Simulation summary

formula & space group & case & method & result \\
\hline
In2AlNP2 & Imm2, #44 & (010) surface, slab thickness = 5.9 Å & HSE06 & computed band gap 0.4 eV \\
Ta2Al3 & Fdd2, #43 & (100) surface, slab thickness = 6.8 Å & r2SCAN & work function 4.2 eV \\